Relaxed structures from a DFT study of La on Hf's site next to Y on Zr's site in HfZrO4 (Pc)

They can include metastable forms and reference structures, such as a clean host or a free molecule. Learned potentials proposed many of the starting structures, and made any amorphous part.

A periodic cell (Hf23LaO96YZr23, charge -2), relaxed in r2SCAN:
144
Lattice="-5.2808 -10.1022 5.078 -5.2348 5.0511 -10.1561 5.2962 -5.0511 -10.1561" pbc="T T T"
Zr -0.13 -1.133 -17.849
O -1.494 -4.996 -16.557
O -1.369 0.347 -16.532
O -0.783 -1.976 -16.156
Hf -2.413 -1.095 -15.288
Hf -2.451 -6.262 -15.193
La 0.117 -3.768 -15.179
O -3.9 -5.318 -14.002
O -3.805 -0.168 -13.969
O -1.197 0.27 -13.989
O -1.23 -5.077 -13.886
O -1.727 -2.153 -13.629
O -4.574 -2.829 -13.469
O -4.571 -7.965 -13.395
O -1.91 -7.324 -13.406
O 0.811 -2.851 -13.079
Zr -2.764 -8.954 -12.686
Zr -5.37 -6.214 -12.689
Y -2.719 -3.849 -12.661
Zr -0.148 -1.135 -12.677
Zr -2.757 1.196 -12.701
Zr -0.107 -6.275 -12.644
Zr 2.542 -3.871 -12.64
O -4.022 -10.28 -11.43
O -1.358 -9.916 -11.422
O -4.024 -5.268 -11.359
O 1.283 -5.256 -11.375
O 3.926 -4.869 -11.414
O -4.001 -0.188 -11.426
O -1.373 0.194 -11.417
O -1.299 -4.921 -11.322
O -5.951 -2.187 -10.873
O -0.728 -2.193 -10.857
O -3.316 2.183 -10.859
O -3.311 -7.92 -10.845
O -0.697 -7.284 -10.829
O -5.933 -7.194 -10.807
O 2.005 -2.915 -10.699
O -3.357 -2.832 -10.714
Hf -2.402 -11.254 -10.16
Hf -5.067 -8.911 -10.179
Hf 0.218 -8.948 -10.161
Hf 2.825 -6.226 -10.173
Hf 0.198 -3.885 -10.156
Hf -5.066 1.173 -10.157
Hf -2.431 -6.223 -10.134
Hf -5.058 -3.872 -10.131
Hf -2.44 -1.161 -10.122
O -3.835 -10.311 -8.895
O -1.185 -9.891 -8.883
O 1.424 -5.257 -8.879
O -3.815 -5.244 -8.859
O -6.449 -4.861 -8.884
O 4.043 -4.829 -8.929
O -3.842 -0.178 -8.91
O -6.45 0.191 -8.897
O -1.184 0.193 -8.888
O -1.194 -4.843 -8.846
O -1.902 -12.271 -8.351
O 3.325 -7.224 -8.406
O -7.182 -2.192 -8.37
O -4.556 -7.948 -8.317
O 0.695 -7.943 -8.344
O -7.202 -7.186 -8.31
O -1.936 -7.21 -8.308
O -4.581 -2.914 -8.259
O 0.668 -2.88 -8.305
O -1.945 -2.132 -8.282
O -4.559 2.175 -8.339
Zr 2.468 -3.834 -7.65
Zr -0.139 -11.282 -7.616
Zr -2.773 -8.927 -7.612
Zr 2.478 -8.916 -7.625
Zr -5.395 -6.234 -7.62
Zr -0.143 -6.233 -7.611
Zr -8.024 -3.877 -7.623
Zr -2.77 -3.857 -7.59
Zr -5.412 -1.187 -7.591
Zr -0.138 -1.164 -7.595
Zr -2.767 1.178 -7.62
O 1.195 -10.273 -6.351
O -3.913 -0.305 -6.391
O -4.011 -10.297 -6.312
O -1.405 -9.918 -6.337
O -9.276 -5.253 -6.348
O -4.02 -5.258 -6.325
O 1.23 -5.211 -6.345
O -6.649 -4.87 -6.337
O -1.388 -4.856 -6.32
O -1.35 0.229 -6.328
O -3.201 2.272 -5.889
O -0.705 -12.291 -5.783
O -3.333 -7.922 -5.771
O 1.931 -7.896 -5.804
O -5.957 -7.25 -5.794
O -0.716 -7.239 -5.796
O -8.608 -2.883 -5.794
O 1.917 -2.838 -5.779
O -5.965 -2.216 -5.773
O -0.7 -2.168 -5.768
O -3.304 -2.909 -5.712
Hf 0.195 -13.978 -5.093
Hf -2.443 -11.268 -5.055
Hf -5.071 -8.928 -5.069
Hf 0.189 -8.926 -5.077
Hf -7.693 -6.235 -5.086
Hf -2.443 -6.226 -5.079
Hf -5.075 -3.885 -5.07
Hf 0.182 -3.86 -5.078
Hf -2.45 -1.155 -5.072
O -3.844 -10.297 -3.8
O -1.227 -9.88 -3.81
O -3.831 -5.266 -3.808
O -9.091 -5.238 -3.846
O -6.455 -4.893 -3.818
O -1.199 -4.86 -3.816
O -1.176 0.187 -3.812
O -3.752 -0.25 -3.707
O -4.57 -7.95 -3.252
O -7.173 -7.233 -3.288
O 0.702 -2.881 -3.259
O -1.943 -12.217 -3.206
O -1.961 -7.198 -3.246
O -4.576 -2.929 -3.236
O -1.911 -2.187 -3.239
Zr -2.775 -8.918 -2.534
Zr -5.402 -6.241 -2.539
Zr -0.149 -6.229 -2.547
Zr -2.778 -3.876 -2.55
Zr -0.144 -1.181 -2.544
O -4.024 -10.284 -1.254
O -1.397 -9.895 -1.257
O -4.016 -5.25 -1.264
O -1.399 -4.849 -1.258
O -3.334 -7.918 -0.701
O -5.913 -7.195 -0.677
O -3.358 -2.866 -0.723
O -0.71 -2.18 -0.705
Hf -2.449 -11.269 -0.004
Hf -5.084 -8.918 0.004
Hf -2.443 -6.227 -0.006
O -3.838 -10.286 1.26
O -3.846 -5.255 1.261
O -4.58 -7.943 1.842
